According to r2SCAN+rVV10, PdSe$_{2}$ (P2$_{1}$/c) has a Pugh's ratio B/G of 2.02, a longitudinal wave velocity of 3.25 km s⁻¹, a shear wave velocity of 1.77 km s⁻¹, a mean sound velocity v$_{m}$ of 1.98 km s⁻¹, a T$_{D}$ of 210 K and a lower limit of lattice thermal conductivity of 0.48 W/mK.

According to r2SCAN meta-GGA, Ag$_{4}$AuZn$_{8}$ (Pmm2) has a volume per atom of 15.6 Å³/atom.

According to r2SCAN meta-GGA, NaPuMoO4(SO4) (I-4) has a magnetic moment of 0.42 μ_B/atom.

At the r2SCAN meta-GGA level, Ti$_{13}$Sn$_{3}$ (Pm) shows a magnetic moment of 0.00 μ_B/atom.